W(110) (clean surface), reaction [S]* + Mo(NMe2)4 → NMe2* + [S]Mo(NMe2)3* (Mo(NMe2)4 = tetrakis(dimethylamido)molybdenum) at a full inhibitor layer of butanethiol (bound by BuSH → C4H9* + S* + ½ H2; 2.7 per nm²), in-plane cell area 1.48 nm² | r²SCAN+rVV10 (remark: not checked against measurements; the top may be a constrained point on the way into the layer) | ΔE<sub>TS</sub> (vs. separated reactants) -0.03 eV
clean (100) surface of TiN, reaction MoOCl4 → MoOCl3* + Cl* at a full inhibitor layer of ethanol (bound by EtOH → C2H5O* + ½ H2; 6.7 per nm²), in-plane cell area 1.78 nm² | rev-vdW-DF2//r²SCAN+rVV10 (remark: not checked against measurements; a product has no bond to the surface, and might desorb) | reaction energy to the adsorbed products, relative to the separated reactants -1.14 eV
clean monoclinic HfO<sub>2</sub>(-111) surface after O-to-S exchange at 10.7 sites per nm², reaction O(surface) + H2S(g) → S(surface) + H2O(g), 1.31 nm² slab cell | HSE06//r²SCAN+rVV10 (remark: not checked against measurements; a rebuilt layer, which a real surface needn't reach) | mean differential reaction energy over the range from zero to this coverage 0.49 eV | mean ΔE<sub>rxn</sub> from 6.9 nm⁻² up to this coverage 0.96 eV
bare Ru(0001) slab, O atom (in C4CrO4; bonded to C, and to Ru of the surface; O-C 1.21 Å, O-surface Ru 2.24 Å) of reacted Cr(CO)6 (split into C4CrO4 (on Ru) and 2 × CO (on Ru)), coverage 0.99 × 10¹⁴ cm⁻² | r²SCAN+rVV10 (remark: other products may be lower) | z coordinate relative to the highest non-hydrogen atom of the slab without adsorbate 2.2 Å
amorphous In-Zn-O with In:Zn = 2:1, O atom (bonded to 4 In; 3.52 Å from the defect) at interstitial H (charge -1; as a hydroxyl; nearest metals In at 2.3 Å, Zn at 2.3 Å, In at 2.4 Å, In at 2.5 Å and In at 2.9 Å) | r²SCAN (remark: not checked against measurements; a learned potential made the glass; it may ionize in a larger cell; metals trap two of the electrons, and in HSE06 such forms are almost never as stable as charge +1; includes a lasting rearrangement of the glass; without the cell's charged background, about 0.2 eV higher per unit of positive charge; with the core hole its sign may differ) | O 1s binding energy shift in the initial-state approximation, relative to the O mean in the pristine film -0.04 eV | initial-state chemical shift of the O 1s XPS binding energy from the same atom's defect-free value 0.12 eV
bare a-InGaZnO<sub>4</sub>, C atom (bonded to H and 2 C) of intact adsorbed hexafluoroacetylacetone (enol), coverage 0.86 × 10¹⁴ cm⁻² | PBEsol ΔSCF on r²SCAN+rVV10 geometries (remark: its lab check passed, but had no case like this; one small patch, and a learned potential made the glass; at best metastable, as a reacted form is lower; a bond of the surface opens) | C 1s binding energy (referenced to the vacuum level of the adsorbate-free surface, calibrated to one measured line) 290.47 eV
gaseous Ir(allyl)(CO)⁻, doublet, anion of: (allyl)(carbonyl)iridium | ωB97X-D3(BJ) | energy of zero-point vibrations 2.114 eV
interstitial F at the (103)[010] symmetric tilt grain boundary in C11b WSi2, one solute atom per 1.00 nm² | RPBE (remark: not checked against measurements) | energy of the solute at its most stable segregation site minus that at an interstitial site in bulk WSi<sub>2</sub> -1.74 eV
clean Si(001)-2×1, band of the Ge-Si stretch of SiH2 bonded to C and Ge (mixed with the motion of the slab's own bonds; one mode per cell) at the reacting site after the step SiH3CH3(g) → SiH2CH3* + H* (at the two atoms of one dimer (bare Si and bare Ge)), 2.4 nm² cell | rev-vdW-DF2 (remark: the product may have lower forms) | ⟨d⟩ of the stretching bonds 2.393 Å
one Ar atom on free-standing monolayer 1H-WS2 with two S vacancies, one in each face and as close as they can be | rev-vdW-DF2 on r²SCAN+rVV10 geometries (remark: r2SCAN+rVV10 missed its lab check on the few such cases measured; bonds of the sheet break open; new bonds form within the sheet; an electronic state is unsure; partly strain, at r2SCAN+rVV10's lattice constant) | E<sub>TS</sub> − E<sub>sheet</sub> − E<sub>gas</sub> for permeation 7.68 eV | activation energy for permeation from the physisorbed state 7.83 eV
BHI(a) → BI(a) + H(a) on the Mo(110) facet | r²SCAN+rVV10//rev-vdW-DF2 (remark: the same calculation in rev-vdW-DF2 missed its lab check; the barrier may be far too high, as the path may not begin at the reactant's lowest pose; only an estimate, as no saddle converged) | forward barrier E<sub>a</sub>,fwd, referenced to the adsorbed reactant 0.33 eV
RhCl(CO)<sub>2</sub>/Rh(211) adsorption system | RPBE//rev-vdW-DF2 (remark: the same calculation in rev-vdW-DF2 missed its lab check on binding energies; some starts fell apart, so it may be short-lived) | harmonic free energy of adsorption at 10 Pa and 200 °C -1.29 eV | harmonic free energy of adsorption at 10 Pa and 300 °C -1.02 eV | harmonic free energy of adsorption at 10 Pa and 400 °C -0.75 eV
alpha-quartz silica, boron on the silicon site paired with a hydrogen interstitial defect, charge -1, spin 1/2, about C1 symmetry, nucleus: Si with 4 O at 1.58 to 1.63 Å, 2.37 Å from the atom with the most spin | HSE06 (remark: this charge is never the stable one) | ∫(ρ↑ − ρ↓) dV over the atom's Voronoi cell -0.001 electrons | l = 0 projected spin population in the atom's PAW sphere -0.001 electrons | integrated p spin density inside the atomic PAW sphere -0.002 electrons
Co(cyclo[CCHCHCHCH]) adsorbed on Si-terminated CoSi2(111) | rev-vdW-DF2 (remark: this method missed its lab check) | formation energy referenced to solid Co and gas-phase CH<sub>4</sub> and H<sub>2</sub> 4.91 eV
loss of F⁻ from AlHF on gas-phase electron attachment to leave neutral AlH | CCSD(T)//ωB97X-D3(BJ) (remark: not checked against measurements) | thermochemical reaction threshold ΔE(0 K) 1.93 eV
Ge DB backed by three O atoms near the Ge(001)/GeO<sub>2</sub> interface, 3.7 Å into the amorphous GeO2 from interface 2, total charge 0, reaction: Ge• + H2 → Ge-H + H | HSE06 (remark: one path at one site in one model; not checked against measurements) | ΔE‡ (forward) 1.21 eV | E<sub>a</sub>,rev 0.21 eV | reaction energy 1.00 eV
parallel bilayer of WSe2 with its upper layer shifted 1/6 of the cell's long diagonal from AbA AbA stacking, at -4% biaxial strain, sites lettered from the bottom, anions in capitals, AbA BcB is at 1/3 | r²SCAN+rVV10 (remark: not checked against measurements) | ΔE relative to AbA BcB stacking 36.44 meV per unit cell | interlayer separation measured between the facing planes of atoms 3.633 Å | out-of-plane potential difference (top minus bottom, in vacuum) -5.9 mV
bare RuAl(110), Cl atom (in Cl3Hf; bonded to Hf; Cl-Hf 2.38 Å) of reacted HfCl4 (split into Cl3Hf (on Al and Ru) and Cl (on Al and Ru)), coverage 1.00 per nm² | r²SCAN ΔSCF on r²SCAN+rVV10 geometries (remark: not checked against measurements; other products may be lower) | Cl 2p3/2 binding energy plus the adsorbate-free surface's work function minus the 2p3/2 binding energy of Cl bonded to Hf in gaseous HfCl<sub>4</sub> -2.77 eV | initial-state component of the Cl 2p3/2 binding energy shift with respect to Cl bound to Hf in gaseous HfCl<sub>4</sub>, vacuum-referenced by adding the adsorbate-free surface's work function -0.43 eV | final-state component ΔE<sub>final</sub> of the Cl 2p3/2 shift from Cl bonded to Hf in HfCl<sub>4</sub> gas, after addition of the work function of the surface without adsorbate -2.34 eV
hydroxylated anatase TiO2(001), with 4.7 terminal OH per nm², reaction O-H* + TiCl4 → O-TiCl3* + HCl (first ligand exchange), 1.28 nm² cell | HSE06-D3(BJ)//r²SCAN+rVV10 (remark: r2SCAN+rVV10 missed its lab check on barriers; a more strongly bound state lies off this path; other bonds change too) | activation barrier relative to the adsorbed state 0.23 eV | overall energy barrier including desorption (largest rise from any state to a later one) 0.65 eV
an adlayer of CH on Al/Ir-terminated IrAl(110), 1.02 nm² cell | RPBE//rev-vdW-DF2 (remark: not checked against measurements) | E<sub>form</sub> per adsorbate (mean, 1.0 nm⁻², reference states CH<sub>4</sub>(g), H<sub>2</sub>(g)) 1.75 eV | E<sub>form</sub> per adsorbate (mean, 3.9 nm⁻², reference states CH<sub>4</sub>(g), H<sub>2</sub>(g)) 2.04 eV | E<sub>form</sub> per adsorbate (mean, 5.9 nm⁻², reference states CH<sub>4</sub>(g), H<sub>2</sub>(g)) 2.11 eV | E<sub>form</sub> per adsorbate (mean, 11.7 nm⁻², reference states CH<sub>4</sub>(g), H<sub>2</sub>(g)) 2.56 eV
wurtzite ZnO with 25% Cd on the cation sublattice, (0001) film, -1% biaxial strain, one Zn<sub>36</sub>Cd<sub>12</sub>O<sub>48</sub> SQS, single-domain | r²SCAN (remark: not checked against measurements) | elastic constant C<sub>11</sub> 186 GPa | elastic constant C<sub>12</sub> 123 GPa | elastic constant C<sub>13</sub> 112 GPa | elastic constant C<sub>33</sub> 202 GPa | elastic constant C<sub>44</sub> 29 GPa
amorphous In-Ga oxide (In:Ga = 1:1), O atom (bonded to 1 In and 2 Ga; 2.55 Å from the defect) at interstitial H (charge -1; as H on metal; nearest metals In at 1.9 Å, In at 2.0 Å, Ga at 2.6 Å, In at 2.9 Å and Ga at 3.4 Å) | r²SCAN (remark: such values missed their lab check; a learned potential made the glass; usually not the lowest form at this charge; includes a lasting rearrangement of the glass) | ¹⁷O quadrupolar coupling constant C_Q 5.63 MHz | quadrupolar asymmetry 0.26
gas-phase reaction TeHMe → Te + CH4 | ωB97M-V//PBE0-D3(BJ) (remark: not checked against measurements; the products need a change of spin) | ΔH‡_298K for a single step 167.2 kJ mol⁻¹ | ΔG‡ (298 K, 1 bar), one step 168 kJ mol⁻¹ | ΔG‡ (500 K, 1 bar), one step 168 kJ mol⁻¹ | ΔG‡ (700 K, 1 bar), one step 169 kJ mol⁻¹
loss of O⁻ from SbOF<sub>3</sub> on gas-phase electron attachment to leave neutral SbF<sub>3</sub> | PBE0-D3(BJ)//ωB97X-D3(BJ) (remark: not checked against measurements) | thermochemical reaction threshold ΔE(0 K) 0.42 eV